DFT results

At the DFT-r2SCAN level, NbHf₂YO₈ in Cm shows a density of 7.86 g/cc and a crystal binding energy relative to isolated atoms of 7.42 eV/atom.
At the DFT-PBE level, iron(II) chromite (FeCr₂O₄) in Fd3̄m shows a density of 5.04 g/cc, an energy relative to the most stable decomposition products of 31 meV/atom, a crystal binding energy relative to isolated atoms of 5.36 eV/atom and a DOS at E_F of 0.79 per eV per atom. As measured, it has a density of 4.97 g/cm³ (spinel).
At the DFT-PBEsol level, LaGe2 in P-3m1 shows a density of 6.78 g/cc and a DOS at E_F of 0.65 per eV per atom. In the lab, LaGe2 (α-ThSi2 type, I41/amd) shows a density of 7.059 g/cm³ (pycnometric).
At the DFT-r2SCAN level, NiAg₂O₂ in P3̄1m shows a density of 8.16 g/cc, an energy relative to the most stable decomposition products of 2 meV/atom, a crystal binding energy relative to isolated atoms of 3.86 eV/atom and a DOS at E_F of 0.17 per eV per atom.
At the DFT-r2SCAN level, K3NiOTe in P21 shows a density of 2.93 g/cc and a crystal binding energy relative to isolated atoms of 3.18 eV/atom.
According to DFT-r2SCAN, WMn2B4 in Immm has a density of 9.37 g/cc, an energy relative to the most stable decomposition products of 37 meV/atom, a crystal binding energy relative to isolated atoms of 5.99 eV/atom and a DOS at E_F of 0.30 per eV per atom.
At the DFT-r2SCAN level, TlSrHfTaO6 in R3 shows a density of 9.13 g/cc and a crystal binding energy relative to isolated atoms of 6.56 eV/atom.
According to DFT-PBE, NaMnVO4 in Cmcm has a density of 3.61 g/cc, an energy relative to the most stable decomposition products of 6 meV/atom and a crystal binding energy relative to isolated atoms of 5.33 eV/atom.